First-principles data

Sr2Hf3Zn7 [R-3m] | r²SCAN+rVV10 | volume 22 Å³ per atom
TlTa2Zr [Cmcm], spin-paired calculation | r2SCAN | volume 22 Å³ per atom